Task: estimate the WC result for the (001) facet of triclinic Pd₇Cu₄In in P-1 (13.2 Å thick layer) (remark: doubtful: it includes the strain energy of another functional's geometry).
Answer: surface energy per unit area 1.79 J/m2

Q: What does r2SCAN+rVV10+SOC give for the (010) facet of monoclinic YScTe₃ in P2₁/m (6.3 Å thick layer) (remark: doubtful: it includes the strain energy of another functional's geometry)?
A: The surface energy per unit area is 0.77 J/m2.